Computed values

Sc3Zn2Ga in P-3m1, +0.8% (0001) biaxial strain / HSE06 hybrid DFT / computed band gap: 0.00 eV
HgBe3S2Te2 in P3m1 / DFT (PBEsol) / computed band gap: 0.00 eV